First-principles data

EuAuCl (Pnma) was studied in GGA-PBE, where its net magnetic moment μ equals 2.33 μB per atom.
AgTaS3 (Cmcm) was studied in r²SCAN, where its net magnetic moment μ equals 0.00 μB per atom.